Simulation summary

crystal  space group  theory  ΔH<sub>f</sub> [eV atom⁻¹]
Ru<sub>3</sub>YBa<sub>4</sub>O<sub>12</sub>  Cm  r²SCAN  -2.40